First-principles data

| Formula | Symmetry | Case | Theory | Remark | Result |
|---|---|---|---|---|---|
| Cd2LaRh | Cmcm | uniaxial strain ∥ [010]: +2% | PET-OMAD-S (machine-learned potential) | doubtful: it relaxed to a cell whose proportions differ from the given one's by over 8% | strain energy E_s 2.230 meV per atom; uniaxial normal stress (compression negative) 1.472 GPa |
| Y2C3N6 | C2/m | uniaxial strain ∥ [010]: -1% | PBEsol | - | strain energy E_s 0.475 meV per atom; uniaxial normal stress (compression negative) -1.080 GPa |
| TaMoFe4 | P-3m1 | (0001)-plane biaxial strain: +1.2% | MACE-MPA-0 (machine-learned potential) | - | strain energy E_s 3.246 meV per atom; avg. in-plane stress (+ = tension) 3.345 GPa |
| C14H12N2O4 | P-1 | (001)-plane biaxial strain: +1.6% | r2SCAN+D3(BJ) | - | strain energy E_s 0.196 meV per atom; avg. in-plane stress (+ = tension) 0.152 GPa |
| ScInPbCl6 | P312 | +0.5% uniaxial strain along [0001] | PBEsol | - | strain energy E_s 0.003 meV per atom; uniaxial normal stress (compression negative) 0.045 GPa |
| ordered Mg0.5Zn0.5O | Cm | (001)-plane biaxial strain: -1.6% | PET-OMat-S (machine-learned potential) | - | strain energy E_s 3.578 meV per atom; avg. in-plane stress (+ = tension) -2.954 GPa |
| Sr2RuFeO6 | C2/m | +1% uniaxial strain along [100] | PET-OMat-S (machine-learned potential) | - | strain energy E_s 0.780 meV per atom; uniaxial normal stress (compression negative) 1.984 GPa |
| SnGe4Se5 | C2/m | +1% uniaxial strain along [100] | PBEsol | - | strain energy E_s 0.492 meV per atom; uniaxial normal stress (compression negative) 0.742 GPa |
| LaAlO | P4/nmm | (001)-plane biaxial strain: -1% | PET-OMat-S (machine-learned potential) | - | strain energy E_s 1.525 meV per atom; avg. in-plane stress (+ = tension) -1.098 GPa |
| SrMgSn2Se4 | Cmmm | (100)-plane biaxial strain: +3% | r2SCAN | - | strain energy E_s 13.68 meV per atom; avg. in-plane stress (+ = tension) 2.741 GPa |
| Ga2Al2B3As7 | R3m | +3% biaxial strain in the (0001) plane, other dimensions held | r2SCAN | - | strain energy E_s 21.08 meV per atom; avg. in-plane stress (+ = tension) 5.598 GPa |
| SnGe2SSe5 | Cm | (001)-plane biaxial strain: +0.8% | PET-OMat-S+D3(BJ) (machine-learned potential) | - | strain energy E_s 1.189 meV per atom; avg. in-plane stress (+ = tension) 0.986 GPa |
| BaCF | C2/m | sheared by +1.5% between the [100] and [010] axes | r2SCAN | - | strain energy E_s 0.326 meV per atom; τ 0.323 GPa |
| A-lanthanum sesquioxide | - | +2% biaxial (11-20) strain at constant perpendicular cell length | PET-OMat-S (machine-learned potential) | - | strain energy E_s 9.579 meV per atom; avg. in-plane stress (+ = tension) 4.392 GPa |
| As2S2Se | R-3m | +1.5% biaxial (0001) strain at constant perpendicular cell length | PET-MAD-S 1.6+D3(BJ) (machine-learned potential) | - | strain energy E_s 4.051 meV per atom; avg. in-plane stress (+ = tension) 1.972 GPa |
| Ti2Nb4Mo8AlAg | C2/m | [100] axis strained by +1.6%, remaining dimensions unchanged | MACE-MPA-0 (machine-learned potential) | - | strain energy E_s 3.087 meV per atom; uniaxial normal stress (compression negative) 3.652 GPa |
| CoNiCu3 | Cm | sheared by +1.8% between the [001] and [010] axes | EAM (force field) | - | strain energy E_s 1.041 meV per atom; τ 1.606 GPa |
| antiperovskite Ca3SnO | Pm-3m | uniaxial strain ∥ [111]: -0.75% | r2SCAN-L | - | strain energy E_s 0.640 meV per atom; uniaxial normal stress (compression negative) -0.974 GPa |
| C6H14N4O6 | P21/c | (100)-plane biaxial strain: +1.5% | rVV10 | - | strain energy E_s 0.304 meV per atom; avg. in-plane stress (+ = tension) 0.339 GPa |
| LiCdI3 | C2/m | [100] axis strained by +1.6%, remaining dimensions unchanged | rev-vdW-DF2 | - | strain energy E_s 0.549 meV per atom; uniaxial normal stress (compression negative) 0.296 GPa |
| MoReS2Te2 | Imm2 | +1.6% biaxial strain in the (001) plane, other dimensions held | SevenNet-0 (machine-learned potential) | - | strain energy E_s 3.476 meV per atom; avg. in-plane stress (+ = tension) 1.472 GPa |
| Fe2PdNi5 | Pbam | (001)-plane biaxial strain: -1% | MACE-MPA-0 (machine-learned potential) | - | strain energy E_s 1.975 meV per atom; avg. in-plane stress (+ = tension) -2.745 GPa |
| 4H hexagonal metallic silver | - | uniaxial strain ∥ [0001]: -3% | SCC-DFTB (tight binding) | doubtful: the k-mesh, or the interpolation on it, may be too coarse | strain energy E_s 4.102 meV per atom; uniaxial normal stress (compression negative) -1.788 GPa |
| wurtzite zinc polonide | - | (0001)-plane biaxial strain: +3% | SG4 | - | strain energy E_s 12.57 meV per atom; avg. in-plane stress (+ = tension) 2.208 GPa |